Simulation summary

Compound & Space group & Theory & Remark & E_mix (ref. Bi2OS2 and Sb2OS2, both C2/m) [meV atom⁻¹] \\
\hline
BiSbOS2 & Cm & r2SCAN+D3(BJ) & doubtful: it includes the strain energy of another functional's geometry & -4.272 \\